Calculated properties

crystal, space group, case, method, remark, result
Pb6SSeTe4, "P3m1, no. 156", -, rVV10, doubtful, mean electron effective mass 0.13 electron masses
CuLi4, "I4/mmm, no. 139", -, MACE-MPA-0 (machine-learned potential), without LO-TO splitting, highest zone-center phonon frequency 341 cm⁻¹
Al3RhRu4Ti2, "P4mm, no. 99", -, r2SCAN, -, volume 14 Å³ per atom
Ca2Pb3Bi2O2, P-4m2, -, LDA (VWN), -, density of states within about 0.2 eV of the Fermi level 0.079 states/eV per atom
ZnHg2CdS4, "Cm, no. 8", -1% axial strain in the [100] direction, HSE06, -, volume 24 Å³ per atom
ZrGe2O6, "P-31m, no. 162", -, PBEsol, doubtful, mean electron effective mass 0.82 electron masses
In2CuSnAu2, "C2, no. 5", -, MACE-MPA-0 (machine-learned potential), without LO-TO splitting, highest zone-center phonon frequency 170 cm⁻¹
LT-PtTiGe, -, -, HSE06, -, calculated band gap 1.7 eV